Calculated properties

Zn-Sn co-doped wurtzite GaN with 25% Zn and 25% Sn on the cation sites, 0 GPa, Ga24Zn12Sn12N48 quasirandom supercell, single configuration by r2SCAN+rVV10 (remark: the gap is narrow, which makes responses unsure) -> average Born effective charge of Ga perpendicular to the c axis 2.71 e, mean Z*_33 of Ga (3 ∥ c) 2.82 e, average Born effective charge of Zn perpendicular to the c axis 2.00 e, mean Z*_33 of Zn (3 ∥ c) 2.13 e, average Born effective charge of Sn perpendicular to the c axis 3.28 e, mean Z*_33 of Sn (3 ∥ c) 3.54 e
dual cation-doped m-Hf0.5Zr0.5O2 (P21/c) with Ga on 3.12% and Sc on 3.12% of cation sites and charge-compensating vacancies on 1.56% of O sites, 0 GPa, Hf15Zr15GaScO63 quasirandom supercell, single configuration by r2SCAN+rVV10 -> average Z*_Born(Ga) 3.51 e, average Z*_Born(Hf) 5.14 e, average Z*_Born(Zr) 5.23 e, average Z*_Born(Sc) 3.96 e, average Z*_Born(O) -2.59 e